With r²SCAN+SOC, we obtain for Y substituting for Sc in ScAl2 in P63/mmc (1 in 12) an energy of substitution of -0.01 eV. Calculations on Mn substituting for Pd in PtPdNi6 in P4/mmm (1 in 4) with optPBE-vdW (remark: doubtful: it includes the strain energy of another functional's geometry) yield an energy of substitution of -0.43 eV. With HSE06 hybrid DFT, we obtain for a (001) film of Co2PtNi2 (about 8 Å thick ({110} on the underlying tetragonal axes)) a magnetization M of 1.39 μB per atom. With r2SCAN meta-GGA, we obtain for a chlorine substitutional on sulfur (site 3 of 6) in MgCd2Zn3S6 in P3m1 (1 out of 24) (remark: doubtful: the moment doesn't fit the electron count, so bands are partly filled on this k-mesh) a calculated maximum gap around the Fermi energy of 1.822 eV and a calculated electronic gap between occupied and empty levels of 0.000 eV. With r2SCAN meta-GGA, we obtain for the (11-20) surface of BaCu in R-3m (6.6 Å film) a surface energy σ of 0.52 J m⁻². With r2SCAN meta-GGA, we obtain for IrNi2Sb6 in P-31m a volume per atom of 21.6 Å³ per atom. Calculations on Ti6VCrMn8 in I4/mmm with vdW-DF3-opt2 (remark: doubtful: the average over energy may be far from the value at the Fermi level itself, and can even change the other way) yield a density of states within about 0.4 eV of the Fermi energy of 0.924 states/eV per atom. With DFT (PBEsol), we obtain for the (001) surface of TeSe in P212121 (11.0 Å film) a surface energy σ of 0.19 J m⁻². Calculations on NaSnF2Br in P21/m with HSE06 hybrid DFT yield a calculated lowest direct bandgap of 4.205 eV. With optB88-vdW, we obtain for a neutral selenium monovacancy (next to 3 Ga) in a sheet of InGa3Se3S (calculated in a cell of 48 atoms) an electron affinity of 4.53 eV. With DFT (PBEsol), we obtain for a neutral silver antisite on the copper site (12-fold site) in Ag2Cu in P-3m1 (calculated in a cell of 36 atoms) a density of states within about 0.4 eV of the Fermi energy of 0.277 states/eV per atom. Calculations on LaYCu2Si2 in P-3m1 with AM05 (remark: doubtful: it includes the strain energy of another functional's geometry) yield an E_form of -0.65 eV per atom.